Calculated properties

monoclinic CsHMnO10P3 (C2), (100) surface, terminated by half a layer of O over P, O, half a layer of O and O, from the bulk band edges by HSE => ionization potential 9.49 eV
CdSc2Se4 (Fd-3m), interstitial H by r2SCAN+rVV10 with HSE06 band edges (remark: further charges may be stable) => (-1/+1) level relative to the valence band maximum 1.32 eV, (-1/+1) level's depth below the conduction band minimum 0.04 eV
tetragonal vanadium chromium germanide (V2CrGe) (P42/mmc), (001) surface, terminated by half a layer of Cr over V2Ge by r²SCAN => surface formation energy 2.33 J m⁻²
tetragonal cobalt silicide (Co4Si) (I4/m), (121) surface, terminated by Co4Si over Co4Si by r²SCAN => on-site magnetic moment μ of the outermost Co atoms 1.79 μ_B
L12 NbRu3 (Pm-3m), (111) surface, terminated by NbRu3 over NbRu3 by r²SCAN => work function Φ 4.65 eV
tetragonal ordered AgGa0.5Al0.5S2 (I-4), (110) surface, terminated by S over AgAl, from the bulk band edges by HSE => EA 4.02 eV
SrSi7P10 (P1), interstitial H by HSE => (0/+1) level relative to the valence band maximum 1.34 eV, donor ionization energy (0/+1) 0.02 eV
benitoite-type BaO9Si3Sn, Ba vacancy by HSE (remark: further charges may be stable) => (-2/-1) level relative to the valence band maximum 1.05 eV, (-2/-1) level's depth below the conduction band minimum 4.75 eV
Si (elemental silicon), pair made of C at an interstitial site and S at a substitutional site by HSE (remark: S_Si–C_i(0) can rearrange into a lower defect; S_Si–C_i(0) has rearranged away from the named sites; S_Si–C_i can rearrange into a lower defect) => pairing energy (positive means attraction) for Fermi energy at mid-gap 2.41 eV, pairing energy (positive means attraction) for Fermi energy at the conduction band edge 2.62 eV, pairing energy (positive means attraction) for neutral pair from neutral constituents 2.75 eV
monoclinic strontium lanthanum chromium oxide (SrLa3Cr4O12) (Cm), (001) surface, terminated by O over Cr2O2, O and La2O2 by r²SCAN => work function Φ 4.87 eV
trigonal BrCl7Mn3 (P3m1) by r2SCAN+U+rVV10 => mean atomic volume 24.2 Å³/atom
monoclinic Sc2S3 (discandium trisulfide) (C2/m), Li at an interstitial site by HSE => (0/+1) level relative to the valence band maximum 1.90 eV, donor ionization energy (0/+1) 0.01 eV
orthorhombic MgB4 (magnesium tetraboride) (Pnma), (100) surface, terminated by MgB over 2 B by r²SCAN => work function Φ 3.64 eV
8H-SiC (P63mc), Co on Si's site, site 2b at 1/3 2/3 0.12 by r2SCAN with HSE06 band edges => PL FWHM (300 K, hole capture, initial charge 0) 0.37 eV
monoclinic NbSb2 (niobium diantimonide) (C2/m), (20-1) surface, terminated by Sb over Sb and Nb by r²SCAN => work function Φ 4.79 eV
CrP4 (C2/c), (001) surface, ending in 2 P over Cr by r²SCAN => work function Φ 4.93 eV